- O* on Rh(111) with 4.0 pre-adsorbed CHC* per nm², supercell area of 1.01 nm²: optB88-vdW//rev-vdW-DF2 (remark: the same calculation in rev-vdW-DF2 missed its lab check on clean surfaces; the surface itself rearranges) formation energy (against H2O(g) and H2(g)) 0.37 eV, change in adsorption energy from the clean surface (positive if weaker) 0.21 eV
- H/O/TiN(111) with a full O layer on the next-layer N sites and an H:O ratio of 1:3, H sitting on O, reaction O-H* + MoF6 → O-MoF5* + HF, in-plane cell area 0.93 nm², pressure of the gas 10 Pa: transition-state theory on r²SCAN+rVV10 (remark: this method missed its lab check on sticking probabilities; includes a rearrangement of the surface) Arrhenius activation energy of the reaction from the adsorbed state (250 °C) 1.05 eV, log10 of the prefactor of the reaction from the adsorbed state in s⁻¹ (250 °C) 11.5, log10 of the rate constant of the reaction from the adsorbed state in s⁻¹ (250 °C) 1.3
- C [Fd-3m], S on C's site, in its lowest form at each charge: r²SCAN isotropic principal value of the elastic dipole (positive if it expands the crystal) (charge +2, Fermi level at the valence band top) 22.0 eV
- gas-phase ion-pair formation e⁻ + Si(NMe2) → Si⁺ + NMe2⁻ + e⁻: CCSD(T)//ωB97X-D3(BJ) (remark: not checked against measurements) thermochemical threshold energy at 0 K 11.55 eV
- otherwise clean Si0.5Ge0.5(001)-2×1, strained to the lattice of Si (−2.0%), reaction PH2* → PH* + H* (decomposition of an adsorbed fragment; the group's H moves to a surface Si atom that is two bonds from its site, and its P atom bonds to a surface Ge atom that is two bonds from its site) at the two atoms of one dimer (Si-PH2 and Si-H), 2.36 nm² cell: r²SCAN+rVV10 (remark: one random arrangement of the alloy; the reference surface relaxed to a lower form) zero-point correction to the activation barrier -0.11 eV
- HfO2, polar orthorhombic phase (Pca21), (011) thin film under 0% biaxial strain: r²SCAN+rVV10 volume per cation site 33.10 Å³, mean polar displacement of the anions from their fluorite sites 0.286 Å, mean in-plane stress (positive if tensile) 0.0 GPa
- aqueous cleavage of the Al-N bond of [Al(OH)3-NH2]⁻ (a cluster model of AlN in an alkali) by acid hydrolysis with H3O⁺, 3 additional explicit water molecules, 1 M etchant, hydrolysis: PBE0-D3(BJ)/SMD//B3LYP-D4 (remark: this method missed its lab check; includes the metal's uptake of water; the metal may hold too few waters) Gibbs energy of the reactant complex relative to the separated reactants (25 °C) -106.0 kJ/mol, Gibbs energy of the transition state relative to the separated reactants (Al-N breaks, 25 °C) -79.5 kJ/mol, Gibbs energy of the product complex relative to the separated reactants (25 °C) -126.6 kJ/mol
- gaseous Fe(chd)(CO)2⁻, doublet, anion of: dicarbonyl(1,3-cyclohexadiene)iron: ωB97X-D3(BJ) Hirshfeld charge on the Fe atom -0.03 e, Hirshfeld charge on the 1,3-cyclohexadiene ligand -0.50 e, least positive Hirshfeld charge on one carbonyl ligand -0.25 e, most positive Hirshfeld charge on one carbonyl ligand -0.23 e, Hirshfeld spin population on the Fe atom 1.15, Hirshfeld spin population on the 1,3-cyclohexadiene ligand -0.04
- gas-phase reaction SiH3(OMe) → SiH2 + MeOH: CCSD(T)//PBE0-D3(BJ) (remark: not checked against measurements) reaction enthalpy at 298 K 312.2 kJ/mol
- amorphous In-Ga-Zn oxide (In:Ga:Zn = 5:1:6), Zn atom (neighbours O at 1.95, 1.99, 2.01 and 2.06 Å; H at 1.86 Å; nearest metal Zn at 2.85 Å; 1.86 Å from the defect) at interstitial H (charge -1; as H on metal; nearest metals Zn at 1.9 Å, In at 2.0 Å, In at 2.2 Å, Zn at 3.2 Å and Ga at 3.3 Å): r²SCAN (remark: not checked against measurements; a learned potential made the glass; usually not the lowest form at this charge; without the cell's charged background, about 0.2 eV higher per unit of positive charge; with the core hole its sign may differ) initial-state Zn 1s binding-energy shift (relative to its element's mean in the defect-free film) 0.04 eV, initial-state Zn 1s binding-energy shift (relative to the same atom without the defect) -0.18 eV
- single water molecule incorporated molecularly or as two hydroxyl groups in melt-quenched amorphous InGaZnO4 (3 K/ps), at a site beside a void where it rests at charge 0 as two hydroxyls, with O bonded to Ga at 1.90 Å, In at 2.29 Å, and O bonded to Ga at 1.99 Å, Ga at 2.05 Å, Zn at 2.21 Å, Fermi level at the conduction band minimum, against water vapour: HSE06 (relaxed in HSE06) (remark: a learned potential made the glass; not checked against measurements, and a related check on crystals missed; without dispersion; one site in one model) formation energy (charge 0) -0.85 eV
- gas-phase dissociative electron attachment e⁻ + SiMe(OMe)3 → SiMe(OMe)2 + OCH3⁻: CCSD(T)//ωB97X-D3(BJ) (remark: not checked against measurements) thermochemical threshold energy at 0 K 3.80 eV
- PdSi [Pnma], off-center N on Pd's site: GGA-PBEsol (remark: not checked against measurements) formation energy relative to that of N's most stable site (extreme Pd-rich limit, where a native defect costs no energy) 0.00 eV, formation energy relative to that of N's most stable site (extreme Si-rich limit, where a native defect costs no energy) 0.00 eV, formation energy relative to that of N's most stable site (chemical potentials midway between their two extremes) 0.00 eV
- amorphous In-Ga-Zn oxide (In:Ga:Zn = 3:1:2), Zn atom (bonded to 5 O; to 3 O without the defect; 3.79 Å from the defect) at interstitial H (charge +1; as a hydroxyl; nearest metals Zn at 2.4 Å, In at 2.7 Å, In at 2.7 Å, In at 2.7 Å and Ga at 3.4 Å): HSE06 on r²SCAN geometries (remark: such values missed their lab check; a learned potential made the glass) quadrupole coupling C_Q of ⁶⁷Zn -40.3 MHz
- otherwise H-covered Si(110), gain peak (mostly the symmetric N-H stretch of NH2 bonded to Si) in the infrared difference spectrum (after less before, reacting groups only, field normal to the surface, 20 cm-1 line width) of the step NH3(g) → NH2* + H* (at two bonded surface atoms (bare Si and bare Si)), 1.3 nm² cell: r²SCAN+rVV10 (remark: the product may have lower forms) harmonic wavenumber 3501 cm-1
- isolated Cd atom on free-standing Stone-Wales-defected graphene, adatom at its binding site: r²SCAN+rVV10 (remark: the atom heals the defect) Bader charge of Cd 0.04 e, Hirshfeld moment of Cd 0.00 μB, net spin moment 0 μB, shortest Cd-C distance 3.47 Å
- gas-phase dissociative electron attachment e⁻ + Zr(MeCp)2Me(OMe) → Zr(MeCp)2Me⁻ + OCH3: B2GP-PLYP-D3(BJ)//ωB97X-D3(BJ) (remark: not checked against measurements; a ground state's spin is unsure) thermochemical threshold energy at 0 K 4.17 eV
- a-SiO2 (4.1 OH/nm²), reaction O-H* + MoO2Cl2 → O-MoO2Cl* + HCl at a full inhibitor layer of trimethoxy(propyl)silane (bound by Si(nPr)(OMe)3 + H* → SiC5H13O2* + CH4O; 2.8 per nm²), less one molecule per cell,, surface cell area 1.45 nm²: r²SCAN+rVV10 (remark: one patch of a glass that a learned potential made; the slab has a lower form) Bader charge of the reacting O atom at the transition state -1.43 e, Bader charge of the reacting H atom at the transition state 0.53 e, Bader charge of the reacting Mo atom at the transition state 2.57 e, Bader charge of the reacting Cl atom at the transition state -0.57 e
- reaction Cu(dmap)* → Cu* + dmap* on Cu(111), dmap: 1-dimethylamino-2-propoxide: RPBE//rev-vdW-DF2 activation barrier from the adsorbed reactant 0.63 eV
- perovskite (BaTiO3)_8 cell with Mg occupying 1 and Ta occupying 2 of the Ti positions, stress-free monoclinic cell (Cm), most stable ordering examined, a ≤ b ≤ c in pseudocubic notation, constant-strain values for one domain at 0 K: GGA-PBEsol (remark: the same calculation in r2SCAN+rVV10 missed its lab check; the cell is polar, so this may be a frozen ferroelectric's response) permittivity between fields of ±1 MV/cm (along a) 68.0, polarization induced by 1 MV/cm (along a, in the stiffer sense) 5.45 μC/cm², energy density stored at 1 MV/cm (along a, in the stiffer sense) 2.59 J/cm³, polarization induced by 1 MV/cm (along a, in the softer sense) 6.42 μC/cm², energy density stored at 1 MV/cm (along a, in the softer sense) 3.17 J/cm³
- InP, iridium-for-indium substitution, total magnetization (μB): 2 for q = 0, 3 for q = -1: DD-r²SCAN (remark: the spin is unsure) transition level above valence band (0/-1) 1.05 eV, transition level below conduction band (0/-1) 0.43 eV
- B27 TiSi, single-crystalline, (010) top surface, in-plane current with I ⟂ [001], specularity parameter p = 0 at all surfaces: r²SCAN + a Boltzmann size-effect model (remark: not checked against measurements; its bulk resistivity comes from a calculation that missed its lab check) square-wire resistivity at 295 K (5 nm wide) 84.7 μΩ cm, square-wire resistivity at 295 K (10 nm wide) 52.6 μΩ cm, square-wire resistivity at 295 K (20 nm wide) 36.2 μΩ cm
- GaN [P63mc], ordered alloy with Sc on 1 of 2 Ga sites, wurtzite structure, neutral GaScN2 cell of symmetry P3m1, Sc fills whole (0001) planes, in tension along [0001], other stresses relaxed: GGA-PBEsol (remark: not checked against measurements; earlier instabilities weren't tested) ideal tensile strength (first peak of the true stress) 27.0 GPa, engineering tensile strain at the peak stress 20 %, change in the ideal tensile strength from the pure host's -19.6 %
- gas-phase dissociative ionization e⁻ + Ir(EtCp)(C2H4) → Ir(EtCp)⁺ + C2H4 + 2 e⁻: B2GP-PLYP-D3(BJ)//ωB97X-D3(BJ) (remark: not checked against measurements) thermochemical threshold energy at 0 K 9.36 eV